Simulation summary

Cu2ScSi2 [I4/mmm, no. 139] by SevenNet-0 (machine-learned potential) → volume 14.7 Å³ per atom
AlCaMgZn2 [I-4m2, no. 119], +1.5% biaxial strain in the (001) plane, other dimensions held by SOGGA → density of states within about 0.2 eV of the Fermi level 0.490 states/eV per atom, energy relative to the unstrained cell 3.012 meV/atom, mean in-plane stress, positive in tension 1.708 GPa
Cl4CsCu2Tl [I222, no. 23] by PBEsol → formation energy -0.97 eV per atom
Hg3SSe2 [P3m1, no. 156] by mBEEF → theoretical band gap 0.00 eV